When Co2HfSi2 (100) in I4/mmm (7.5 Å thick film) is calculated with optB86b-vdW, the calculated band gap Eg is 0.0 eV.
When an atomically thin sheet of scandium(III) chloride (ScCl3) in R-3 (number of layers: 4) is calculated with r²SCAN+rVV10, the calculated band gap Eg is 4.2 eV.
When an atomically thin sheet of arsenic selenide (As2Se3) in C2/m (layer count 1) is calculated with HSE06@PBE, the calculated band gap Eg is 1.2 eV. Measurements on bulk As2Se3 (amorphous) find an optical gap of 1.76 eV (Tauc plot).
When HfZrS4 in C2/m is calculated with HSE06@PBE, the calculated band gap Eg is 1.6 eV.
We ran DFT-PBE on hexagonal cadmium sulphide (11-20) (6.3 Å thick film) and found that its calculated band gap Eg is 2.0 eV. Measurements on bulk CdS (P63mc) find a band gap of 2.42 eV (bulk).
When the (110) surface of zinc-blende TiC in F-43m (14.9 Å film) is calculated with DFT-HSE06, the calculated band gap Eg is 0.8 eV.
We ran DFT-r2SCAN on Ta5NbN3 in Cm and found that its calculated band gap Eg is 0.0 eV.
We ran DFT-HSE06 on baddeleyite-type titania in P2_1/c and found that its calculated band gap Eg is 3.8 eV. When TiO2 (phase not stated) is measured, the band gap is 3.0 eV (298 K).